Computed values

We ran PBEsol + dilute-defect thermodynamics on the point defect Y_Si in SiY in Cmcm, #63 (remark: not checked against measurements) and found that its effective (Arrhenius) formation energy at 300 °C (stoichiometric crystal) is 4.71 eV, its effective (Arrhenius) formation energy at 300 °C (0.2 at.% excess Si) is 7.23 eV and its effective (Arrhenius) formation energy at 300 °C (0.2 at.% excess Y) is 0.11 eV.

When LiO3Ta in R3c, #161 (LiNbO3-type phase, compressed in the [2-1-10] direction under uniaxial stress conditions) is calculated with r²SCAN, the true compressive stress (at 12% compressive strain) is 23.8 GPa, the true compressive stress (at 14% compressive strain) is 25.9 GPa, the true compressive stress (at 15.4% compressive strain) is 26.3 GPa, the true compressive stress (at 16% compressive strain) is 26.3 GPa, the true compressive stress (at 17% compressive strain) is 25.8 GPa and the true compressive stress (at 18% compressive strain) is 23.4 GPa.

When the dissociation of adsorbed N2H4 into adsorbed NH2NH and H on NH-precovered Mo(110) (7.1 NH per nm²) (surface cell area 1.12 nm²) is calculated with rev-vdW-DF2 (remark: the layer has a lower arrangement that the search missed; the layer rearranges into a higher form than its reference, and a lower one may exist; the search may have missed a lower arrangement of the layer), the N-H distance in the transition state (breaking bond) is 1.29 Å, the magnitude of the transition state's imaginary frequency (rigid slab) is 1159 cm-1, the net Bader charge on the adsorbate in the transition state is -0.34 e and the zero-point correction to the forward barrier is -0.18 eV.

We ran r2SCAN+rVV10 on a 6-atom Ir cluster on bare TiC(100) (lowest form found, unreacted with the surface) (remark: this method missed its lab check; a larger cell may hold a lower, longer shape; rests on an intact structure that is metastable against reacting with the surface) and found that its energy to detach one atom as an isolated adatom is 2.05 eV.

We ran HSE on β1-NiZn in P4/mmm, #123 (remark: not checked against measurements) and found that its Fermi surface area summed over both spins is 30.9 Å⁻², its mean Fermi velocity is 11.3 ×10⁵ m/s and its density of states at the Fermi level is 0.200 states/(eV atom).

When non-crystalline In–Ga–Zn oxide with [In]:[Ga]:[Zn] = 2:1:1 (quenched structure 2, no defects) is calculated with LAK ΔSCF on r2SCAN geometries (remark: such values missed their lab check; a learned potential made the glass), the change in the mean binding-energy difference O 1s less In 3d (relative to crystalline In2O3) is 0.04 eV, the change in the mean binding-energy difference O 1s less Ga 2p (relative to crystalline β-Ga2O3) is -0.29 eV and the change in the mean binding-energy difference O 1s less Zn 2p (relative to crystalline ZnO) is -0.46 eV.

We ran LDA on wz-GaN:Li,Nb with 8.33% Li and 8.33% Nb as percentages of all cation sites (stress-free, single Ga40Li4Nb4N48 special quasirandom structure, collective polarization reversal through the hexagonal-BN-like intermediate) (remark: not checked against measurements) and found that its switching barrier is 260.0 meV per formula unit, its energy of the reversed state relative to the start, with the dopants left in place is -6.8 meV per formula unit and its spontaneous polarization (half the charge switched along c) is 125.2 μC/cm².

We ran RPBE on rescaled r2SCAN geometries on the point defect C_i in CoSi in P213, #198 (additional low-energy C_i geometry, neighbors Co ×3 and Si ×3, nearest perfect-crystal Si site 1.77 Å away) (remark: not checked against measurements) and found that its relative energy (above r2SCAN's most stable site, which has C next to 2 Si and 3 Co; without zero-point energy) is 0.03 eV.

When Si cluster model SiH2(OH)-SiH2F undergoing Si-Si oxidation by aqueous peroxyacetic acid (microsolvated by 3 additional H2O, etchant at 1 M, multistep oxidative route, not the lowest identified) is calculated with ωB97M-V/SMD//B3LYP-D4 (remark: this method missed its lab check), the Gibbs energy barrier at 25 °C (largest rise from the reactants or any minimum reached first) is 72.6 kJ/mol.

We ran HSE06//r2SCAN+rVV10 on InP (110) surface, bare before adsorption, with 8.2 × 10¹⁴ Cl atoms/cm² adsorbed (1.47 nm² surface cell) (remark: a rebuilt layer, which a real surface needn't reach; r2SCAN+rVV10 missed its lab check on level shifts) and found that its shift of the vacuum level from the unmodified surface (against the potential deep in the slab) is 1.69 eV.

We ran PBE0-D3(BJ)/SMD//B3LYP-D4 with no outer waters on the aqueous conversion of [In(C5H5N)(H2O)5]³⁺ (octahedral, singlet, ligand bound by 1 ring N) to [In(C5H5N)(H2O)6]³⁺ (pentagonal bipyramidal, singlet, ligand bound by 1 ring N) (balanced by liquid water; ligand, in any protonation state: pyridine) (remark: not checked against measurements) and found that its standard Gibbs energy change at 25 °C is 23.6 kJ/mol.

When a Zn atom (neighbours O at 1.90, 1.99, 2.03 and 2.09 Å; nearest metal Ga at 3.03 Å; 4.69 Å from the defect) at an O vacancy holding one H (charge 0; as H on metal; the missing O was bonded to 1 In, 1 Ga and 1 Zn; nearest metals Zn at 1.9 Å, In at 2.2 Å, Ga at 2.9 Å, Zn at 3.3 Å and Zn at 3.7 Å) in non-crystalline In–Ga–Zn oxide with [In]:[Ga]:[Zn] = 1:3:2 is calculated with HSE06 on r2SCAN geometries (remark: a learned potential made the glass; this form is never the stable one in HSE06), the net s spin on the atom (in its PAW sphere) is 0.003 electrons, the net p spin on the atom (in its PAW sphere) is 0.003 electrons and the net d spin on the atom (in its PAW sphere) is 0.001 electrons.

When trisilylamine adsorbed on bare θ-TaN(0001), ending in Ta (undissociated, 1.12 molecules/nm²) is calculated with r2SCAN+rVV10 (remark: the surface is metastable, as it has a lower form; at best metastable, as a reacted form is lower in r2SCAN+rVV10), the shortest bond from adsorbate Si to surface Ta is 2.62 Å, the shortest bond from adsorbate N to surface Ta is 2.22 Å, the shortest bond from adsorbate H to surface Ta is 1.88 Å, the largest change in Si-H bond length on adsorption is 0.215 Å and the largest change in Si-N bond length on adsorption is 0.104 Å.

We ran B2GP-PLYP-D3(BJ)//ωB97X-D3(BJ) on gaseous Pb(OH)4 (name: tetrahydroxolead) (remark: not checked against measurements) and found that its vertical ionization energy is 11.19 eV, its adiabatic ionization energy is 10.30 eV, its vertical electron affinity is 1.45 eV, its adiabatic electron affinity is 2.27 eV and its anion vertical detachment energy is 3.35 eV.

When Pca21-phase HfO2 doped with 6.25% La and 6.25% Y (cation-site basis) and containing 3.12% compensating O vacancies (O-site basis) (zero external stress, one Hf28La2Y2O62 SQS supercell, one domain, index 1 for the long axis and 3 for the polar axis, pointing along P relative to fluorite) is calculated with LDA (remark: not checked against measurements), the piezoelectric constant e33 is -0.92 C/m², the piezoelectric constant e31 is 0.45 C/m², the piezoelectric constant e32 is -1.01 C/m², the piezoelectric constant e15 is 0.15 C/m² and the piezoelectric constant e24 is 1.00 C/m².

We ran r2SCAN-D4//ωB97X-D3(BJ) on gaseous GaI2 (name: gallium diiodide) (remark: not checked against measurements; probably a little low, as the bonds to iodine come out too short) and found that its vertical electron affinity is 2.33 eV and its anion vertical detachment energy is 3.32 eV.